HSE run on near-interface arsenic vacancy in the Al₂O₃/Ga-terminated GaAs(001) stack, 4.7 Å from interface 1 toward the GaAs bulk, top cation-terminated (001) GaAs/Al₂O₃ boundary, bonds to 4 Ga (remark: one site in one model) finished: total spin magnetization in charge state -1 = 0.00 μB, shortest Ga···Ga separation across the vacancy, charge state -1 = 2.66 angstrom
HSE run on an As dangling bond (backed by three Ga) with added F near the interface of HfO2 on GaAs(110), 1.1 Å into the GaAs from interface 2, the lower (110) face of GaAs against HfO2 (remark: one site in one model; the passivant also bonds to other atoms) finished: total spin magnetization in charge state 0 = 0.00 μB, shortest bond distance from the F atom, to a neighbouring As, charge state 0 = 1.875 angstrom, Q(F) from IAO analysis, charge state 0 = -0.45 e
HSE run on interstitial Ga near the interface of amorphous SiO2 on amorphous InGaZnO4 (model 2), 0.9 Å into the amorphous InGaZnO4 from interface 2, bonded to 5 O at charge +3, bonded to 3 O + 1 Si at charge +1 (remark: one site in one model) finished: total spin magnetization in charge state +3 = 0.00 μB, shortest bond distance from the Ga atom, to a neighbouring O, charge state +3 = 1.876 angstrom, Q(Ga) from IAO analysis, charge state +3 = 1.10 e
HSE run on oxygen vacancy with an added nitrogen atom near the interface of orthorhombic Hf₀.₅Zr₀.₅O₂(100) deposited on amorphous SiO₂, orthorhombic Hf₀.₅Zr₀.₅O₂ side, distance to interface 1 = 0.3 Å (remark: one site in one model; the passivant doesn't stay bonded at the defect; its depth differs with its charge) finished: total spin magnetization in charge state +5 = 0.00 μB, shortest bond distance from the N atom, to a neighbouring O, charge state +5 = 1.202 angstrom, Q(N) from IAO analysis, charge state +5 = 0.33 e
rev-vdW-DF2 on r2SCAN+rVV10 geometries run on single H atom on a freestanding 1H-MoS₂ monolayer with one S vacancy in the top surface, from-below landing configuration finished: net spin moment = 1 μB
HSE run on vacant O site near the boundary between non-crystalline La₂O₃ and non-crystalline HfO₂, mixed Hf/La coordination (1 Hf, 3 La), 0.4 Å inside a-La₂O₃ from interface 2 (remark: one site in one model; the defect moves or rebonds away from this site) finished: total spin magnetization in charge state +2 = 0.00 μB, shortest La···La separation across the vacancy, charge state +2 = 3.66 angstrom
HSE run on Si vacancy with N in place of C beside it near the interface of nitrided SiO2 on the polar faces of 4H-SiC, d = 3.2 Å into 4H-SiC, interface 1, 4H-SiC (0001) (Si face)/nitrided SiO₂ (remark: one site in one model) finished: total spin magnetization in charge state -1 = 2 μB, Hirshfeld spin population of the most spin-polarized atom, C, charge state -1 = 0.55 μB
HSE run on a Si dangling bond (backed by three Si) with Al in place of the Si near the interface of SiO2 on Si0.75Ge0.25(001) strained to Si, 0.8 Å into the Si0.75Ge0.25 from interface 2 (remark: one site in one model) finished: total spin magnetization in charge state 0 = 0.00 μB, shortest bond distance from the Al atom, to a neighbouring Si, charge state 0 = 2.396 angstrom, Q(Al) from IAO analysis, charge state 0 = 0.28 e